First-principles data

| Compound | Symmetry | Case | Theory | Remark | Result |
|---|---|---|---|---|---|
| TiNb3P4 | Pmm2 | - | HSE06 | - | density of states N(E) averaged over approximately EF ± 0.2 eV 0.344 states/eV per atom |
| NbMo3Co3 | P-6m2 | -1.5% uniaxial strain parallel to [11-20] | EV93 | - | density of states N(E) averaged over approximately EF ± 0.2 eV 0.988 states/eV per atom |
| Hf3C2 | P-3m1 | - | HSEsol+SOC | - | density of states N(E) averaged over approximately EF ± 0.2 eV 0.455 states/eV per atom |
| Ti3Mo2Cu | P-3m1 | at the lattice parameters of Ti3Ni2Cu | BLYP | - | density of states N(E) averaged over approximately EF ± 0.2 eV 0.851 states/eV per atom |
| Ba2IrCuO6 | I4/m | +1% isotropic strain within the (100) plane | PBEsol | doubtful | density of states N(E) averaged over approximately EF ± 0.2 eV 0.628 states/eV per atom; maximum site-projected spin moment 1.201 μB; strain-induced change in total energy -5.267 meV per atom |
| TaNb3Mo3Al | R3 | +1.5% isotropic strain within the (11-20) plane | r2SCAN | - | density of states N(E) averaged over approximately EF ± 0.2 eV 0.591 states/eV per atom; strain-induced change in total energy 7.357 meV per atom; average of the two in-plane principal stresses (tension taken as positive) 4.806 GPa |
| CaRhCoP2 | I-4m2 | - | HSE06 | - | density of states N(E) averaged over approximately EF ± 0.2 eV 0.309 states/eV per atom; electron spin polarization in an energy window around EF 18.33 %; maximum site-projected spin moment 1.447 μB |
| La2Zn5Ga3 | P-4m2 | - | PBEsol | doubtful | density of states N(E) averaged over approximately EF ± 0.2 eV 0.361 states/eV per atom |
| Ru5Co3 | Im-3m | - | PBEsol | doubtful | density of states N(E) averaged over approximately EF ± 0.2 eV 1.771 states/eV per atom; electron spin polarization in an energy window around EF -35.10 %; maximum site-projected spin moment 1.252 μB |
| USi3 | Pm-3m | - | HSE06 | - | density of states N(E) averaged over approximately EF ± 0.2 eV 0.535 states/eV per atom; mean Fermi velocity ⟨vF⟩ 5.098 10⁵ m/s; arithmetic mean of the Voigt and Reuss shear moduli 64.44 GPa; E_Hill 168.4 GPa; elastic stiffness c11 206.2 GPa; elastic stiffness c12 114.3 GPa |
| YPd5Se | P4/mmm | at the lattice parameters of YPd5Te | HSEsol | - | density of states N(E) averaged over approximately EF ± 0.2 eV 0.373 states/eV per atom |
| La2Ir3NiP4 | P-4m2 | - | BLYP | - | density of states N(E) averaged over approximately EF ± 0.2 eV 0.599 states/eV per atom |
| Zr2SnC | P63/mmc | on the lattice of Zr2GeC | r2SCAN | doubtful | density of states N(E) averaged over approximately EF ± 0.2 eV 0.308 states/eV per atom; arithmetic mean of the Voigt and Reuss shear moduli 108.2 GPa; isotropic Poisson ratio (VRH) 0.274; longitudinal wave velocity of the polycrystalline aggregate 6.657 km s⁻¹; isotropic aggregate VS 3.713 km s⁻¹; θD from the mean sound velocity 482.9 K |
| InB3NP3 | Pm | at 3 GPa | r2SCAN | - | density of states N(E) averaged over approximately EF ± 0.2 eV 0.182 states/eV per atom |
| La2PdCdSb2O2 | P-4m2 | - | HSE06 | - | density of states N(E) averaged over approximately EF ± 0.2 eV 0.189 states/eV per atom |
| V2CTe | P63/mmc | - | PBEsol | - | density of states N(E) averaged over approximately EF ± 0.2 eV 0.930 states/eV per atom; arithmetic mean of the Voigt and Reuss shear moduli 68.65 GPa; E_Hill 180.6 GPa; elastic stiffness c11 275.0 GPa; elastic stiffness c12 96.36 GPa; elastic stiffness c13 114.0 GPa |